Computed values

Q: What does r2SCAN ΔSCF give for a Ga atom (with a share of the trapped electrons; neighbours O at 1.93, 2.02 and 2.05 Å; nearest metal Zn at 2.47 Å; 1.67 Å from the defect) at an O vacancy holding one H (charge -1; as H on metal; the missing O was bonded to 2 Ga and 1 Zn; nearest metals Zn at 1.5 Å, Ga at 1.7 Å, Ga at 2.1 Å, In at 3.3 Å and In at 3.8 Å) in amorphous InGaZnO4 of low density (5.24 g/cm³) (remark: not checked against measurements; a learned potential made the glass; metals trap two of the electrons, and in HSE06 such forms are almost never as stable as charge +1; without the cell's charged background, about 0.2 eV higher per unit of positive charge)?
A: The core-level Ga 2p binding-energy shift (relative to its element's mean in the defect-free film) is -0.48 eV.